First-principles data

formula	space group	theory	result
monoclinic Na₃InS₃	C2/c, #15	r2SCAN+rVV10	electron effective mass for density of states calculations 0.31 m₀; conduction-band effective DOS at 300 K 4.4e+18 cm^-3; splitting between the lowest and second-lowest conduction bands 0.97 eV; valence-band hole effective mass 2.5 m₀; hole DOS effective mass 2.7 m₀; valence-band effective DOS at 300 K 1.1e+20 cm^-3
Li3Ni2RuO6	C2/m	r2SCAN+U	electron effective mass for density of states calculations 5.9 m₀; conduction-band effective DOS at 300 K 3.6e+20 cm^-3; energy separation to the next conduction band of the same spin 0.41 eV; valence-band hole effective mass 2.2 m₀; hole DOS effective mass 5.2 m₀; valence-band effective DOS at 300 K 3e+20 cm^-3
monoclinic KCuFeCl₅	C2/c, #15	r2SCAN+U+rVV10	electron effective mass for density of states calculations 2.5 m₀; conduction-band effective DOS at 300 K 9.8e+19 cm^-3; energy separation to the next conduction band of the same spin 0.36 eV; spin splitting between the conduction band edges 3.57 eV; valence-band hole effective mass 2.4 m₀; hole DOS effective mass 2.2 m₀
triclinic C₆H₁₅Cl₂N	P1̄, #2	r2SCAN+rVV10	electron effective mass for density of states calculations 7.7 m₀; conduction-band effective DOS at 300 K 5.3e+20 cm^-3; splitting between the lowest and second-lowest conduction bands 0.97 eV; valence-band hole effective mass 2.9 m₀; hole DOS effective mass 6.7 m₀; valence-band effective DOS at 300 K 4.3e+20 cm^-3
hexagonal Li₂Ba₂BiP	P6̄m2, #187	r2SCAN+rVV10	electron effective mass for density of states calculations 1.2 m₀; conduction-band effective DOS at 300 K 3.3e+19 cm^-3; splitting between the lowest and second-lowest conduction bands 0.32 eV; valence-band hole effective mass 0.42 m₀; hole DOS effective mass 0.69 m₀; valence-band effective DOS at 300 K 1.4e+19 cm^-3
triclinic C₄H₇N₇O₄	P1̄, #2	r2SCAN+rVV10	electron effective mass for density of states calculations 8.0 m₀; conduction-band effective DOS at 300 K 5.7e+20 cm^-3; splitting between the lowest and second-lowest conduction bands 0.01 eV; valence-band hole effective mass 8.5 m₀; hole DOS effective mass 7.2 m₀; valence-band effective DOS at 300 K 4.8e+20 cm^-3
tetragonal Cs₂USCl₅	I4mm, #107	r2SCAN+U	electron effective mass for density of states calculations 14 m₀; conduction-band effective DOS at 300 K 1.3e+21 cm^-3; energy separation to the next conduction band of the same spin 0.00 eV; valence-band hole effective mass 5.4 m₀; hole DOS effective mass 6.6 m₀; valence-band effective DOS at 300 K 4.2e+20 cm^-3
monoclinic Ho(C₂O₄)F·4H₂O	C2/c, #15	r2SCAN+rVV10	electron effective mass for density of states calculations 12 m₀; conduction-band effective DOS at 300 K 1e+21 cm^-3; splitting between the lowest and second-lowest conduction bands 0.00 eV; valence-band hole effective mass 13 m₀; hole DOS effective mass 15 m₀; valence-band effective DOS at 300 K 1.5e+21 cm^-3
monoclinic PbFe₃O(PO₄)₃	P2₁/m, #11	r2SCAN+U	electron effective mass for density of states calculations 5.3 m₀; conduction-band effective DOS at 300 K 3.1e+20 cm^-3; energy separation to the next conduction band of the same spin 0.00 eV; spin splitting between the conduction band edges 0.63 eV; valence-band hole effective mass 2.8 m₀; hole DOS effective mass 3.2 m₀
triclinic C₁₂H₁₄N₄O₅	P1̄, #2	r2SCAN+rVV10	electron effective mass for density of states calculations 16 m₀; conduction-band effective DOS at 300 K 1.5e+21 cm^-3; splitting between the lowest and second-lowest conduction bands 0.01 eV; valence-band hole effective mass 9.9 m₀; hole DOS effective mass 9.1 m₀; valence-band effective DOS at 300 K 6.9e+20 cm^-3
Li3TaS4	P-43m	r2SCAN+rVV10	electron effective mass for density of states calculations 5.9 m₀; conduction-band effective DOS at 300 K 3.6e+20 cm^-3; splitting between the lowest and second-lowest conduction bands 0.00 eV; valence-band hole effective mass 2.1 m₀; hole DOS effective mass 5.0 m₀; valence-band effective DOS at 300 K 2.8e+20 cm^-3
trigonal YMnCrO₆	P3̄1c, #163	r2SCAN+U	electron effective mass for density of states calculations 6.9 m₀; conduction-band effective DOS at 300 K 4.6e+20 cm^-3; energy separation to the next conduction band of the same spin 0.00 eV; spin splitting between the conduction band edges 1.28 eV; valence-band hole effective mass 5.0 m₀; hole DOS effective mass 8.7 m₀
monoclinic ordered Na₀.₅Li₁.₅NpSe₃	C2/m, #12	r2SCAN	electron effective mass for density of states calculations 14 m₀; conduction-band effective DOS at 300 K 1.3e+21 cm^-3; energy separation to the next conduction band of the same spin 0.07 eV; valence-band hole effective mass 1.8 m₀; hole DOS effective mass 4.3 m₀; valence-band effective DOS at 300 K 2.2e+20 cm^-3
orthorhombic K₂Ag₂HfS₄	C222, #21	r2SCAN+rVV10	electron effective mass for density of states calculations 0.41 m₀; conduction-band effective DOS at 300 K 6.5e+18 cm^-3; splitting between the lowest and second-lowest conduction bands 0.83 eV; valence-band hole effective mass 0.91 m₀; hole DOS effective mass 2.5 m₀; valence-band effective DOS at 300 K 9.8e+19 cm^-3
C17H16O	P21	r2SCAN+rVV10	electron effective mass for density of states calculations 3.0 m₀; conduction-band effective DOS at 300 K 1.3e+20 cm^-3; splitting between the lowest and second-lowest conduction bands 0.09 eV; valence-band hole effective mass 21 m₀; hole DOS effective mass 12 m₀; valence-band effective DOS at 300 K 1e+21 cm^-3
monoclinic K₂HoScTe₄	P2/m, #10	r2SCAN+rVV10	electron effective mass for density of states calculations 1.4 m₀; conduction-band effective DOS at 300 K 4.1e+19 cm^-3; splitting between the lowest and second-lowest conduction bands 0.02 eV; valence-band hole effective mass 0.47 m₀; hole DOS effective mass 0.86 m₀; valence-band effective DOS at 300 K 2e+19 cm^-3